Crystal; Symmetry; Case; Method; Volume [Å³ per atom]
ordered Al₀.₇₅In₀.₂₅; No. 221; -0.75% biaxial strain in the (111) plane; DFT-PBE; 19.1